Si-terminated fluorite CoSi2(111) / 7 atomic planes of Ta-terminated rock-salt TaN(111) / Si-terminated fluorite CoSi2(111) junction, bottom/middle/top, surface cell ratio 9:13:9, ε_max = 0.4%, in-plane rotation of close-packed rows between adjacent crystals 14° (lower interface), 14° (upper interface), leads co-oriented / DFT-PBEsol (remark: the same calculation in r2SCAN missed its lab check; an idealized interface; a lower structure may exist) / work of adhesion between TaN and upper CoSi2: 3.62 J/m2
gas-phase dissociation Hf(OtBu)2⁻ → Hf(OtBu) + OtBu⁻ / ωB97M-V//ωB97X-D3(BJ) (remark: not checked against measurements) / dissociation energy D_0: 3.66 eV
a-InGaZnO (In:Ga:Zn = 5:1:6), O atom (bonded to 3 In and 1 Zn at 2.00 to 2.26 Å), pristine, quenched model 4 / DFT-r2SCAN (remark: such values missed their lab check; a learned potential made the glass) / oxygen-17 quadrupolar coupling C_Q: -1.63 MHz / quadrupolar asymmetry parameter η_Q: 0.28
Si(100)-(2×1), with one Cl on each dimer atom, C atom (bonded to 3 H and N; one of 2 alike) of intact adsorbed 1,3-dimethylimidazol-2-ylidene, coverage 0.85 per nm² / r²SCAN ΔSCF on r²SCAN+rVV10 geometries (remark: a bond of the surface opens) / C 1s XPS peak position on a binding-energy scale zeroed at the adsorbate-free surface's vacuum level and calibrated with one measured line: 291.37 eV
amorphous InGaZnO4 generated with a cooling rate of 3 K/ps, O atom (bonded to 1 In and 2 Ga at 1.83 to 2.23 Å), pristine, quenched model 2 / LAK on r²SCAN geometries (remark: such values missed their lab check; a learned potential made the glass) / oxygen-17 quadrupolar coupling C_Q: 3.94 MHz
the reaction MoO2Cl2(g) + 3 H2(g) → Mo(s) + 2 HCl(g) + 2 H2O(g) / rev-vdW-DF2 (remark: this method missed its lab check, putting depositions too far uphill) / ΔE_rxn (electronic): 0.51 eV / free energy of reaction, ΔG_r, at 200 °C and a partial pressure of 1 bar for each gas: 0.72 eV / free energy of reaction, ΔG_r, at 300 °C and a partial pressure of 1 bar for each gas: 0.69 eV / free energy of reaction, ΔG_r, at 400 °C and a partial pressure of 1 bar for each gas: 0.66 eV
alpha-AlF3, substitutional Y impurity at the Al site / DD-RSH-CAM / full width at half maximum of the emission band at room temperature for electron capture at charge +1: 1.03 eV
interstitial Cu inside the layer in free-standing monolayer 2H-MoTe2 / DFT-HSE06 (remark: not checked against measurements) / formation enthalpy of the neutral defect with respect to fcc Cu: 2.06 eV